Simulation summary

Q: What does r2SCAN give for Li13Cr3Mn2Si10HF10 [P4/mmm]?
A: The net spin moment is 0.00 μB per atom.

Q: What does r2SCAN give for ZnIn3Pb3 [P4/nmm, #129]?
A: The incompressibility is 38 GPa.

Task: estimate the HSE06 result for Zr2TiGeO8 [I-42m].
Answer: theoretical minimum direct band gap 3.97 eV

Q: What does r²SCAN+rVV10 give for CaYPS [R3m, #160]?
A: The incompressibility is 72 GPa.

Task: estimate the HSE06 result for Rb2BaGeTe4 [P2_12_12, #18].
Answer: theoretical minimum direct band gap 1.47 eV

Q: What does r2SCAN give for MnIrP8 [P-1, #2]?
A: The mean atomic volume is 15.0 Å^3/atom.

Q: What does HSE06+D3 give for In2GeTe [I-42d]?
A: The theoretical bandgap energy is 0.65 eV.

Task: estimate the LDA result for a (010)-oriented surface of ordered SnSb0.5As1.5 [Immm, #71].
Answer: γ_surf 0.49 J m⁻²